Simulation summary

| crystal | symmetry | case | method | remark | result |
|---|---|---|---|---|---|
| zincblende GeSi | - | Au$_{i}$ defect | DFT-HSE06 | a lower state may be missing; a less sure level; this method missed its lab check on levels | zero phonon line (hole capture at charge 0) 0.76 eV |
| rutile TiO2 with 1 Al for Ti and 1 interstitial H in 8 formula units | - | lowest arrangement found, (110) film clamped to the lattice of MoO2, space group P1, the ideal rutile cell's axes a ≤ b | DFT-PBEsol | the same calculation in r2SCAN+rVV10 missed its lab check; r2SCAN+rVV10 missed a lab check of how strain shifts anatase's soft mode; undoped rutile TiO2 comes out much too soft | soft-mode frequency along a 155 cm-1; soft-mode frequency along b 169 cm-1; soft-mode frequency along c 127 cm-1; soft-mode share of the ionic permittivity along a 0.13; soft-mode share of the ionic permittivity along b 0.26; soft-mode share of the ionic permittivity along c 0.20 |
| platinum (Pt) | Fm-3m, no. 225 | C hopping between interstitial positions, under 1 bar each of CH4 and H2, as if the solution stayed dilute and no compound formed | PBEsol + harmonic transition-state theory on rescaled r2SCAN geometries and vibrations | the same calculation in r2SCAN missed its lab check on diffusivities; run without spin, though r2SCAN would give the crystal moments | log10 of the permeability in atoms/(m s) (100 °C) -24.7; log10 of the permeability in atoms/(m s) (400 °C) -1.2; log10 of the permeability in atoms/(m s) (800 °C) 9.9 |
| reaction ScCp2* + AlH(CH3)2Cl* → Sc(CH3)Cp2* + AlH(CH3)Cl* on Al/Sc-terminated Al3Sc(111) | - | - | r2SCAN+rVV10//rev-vdW-DF2 | the same calculation in rev-vdW-DF2 missed its lab check; only an estimate, as no saddle converged | activation barrier from the separately adsorbed reactants 1.12 eV |